Calculated properties

Formula & Case & Theory & Remark & C_Q (e²qQ/h) of ¹⁷O [MHz] \\
\hline
amorphous In-Ga-Zn oxide (In:Ga:Zn = 1:3:6) & O atom (bonded to 1 Ga and 2 Zn at 1.81 to 1.94 Å), defect-free, quenched sample 5 & HSE06 on r2SCAN geometries & such values missed their lab check; a learned potential made the glass & 5.59 \\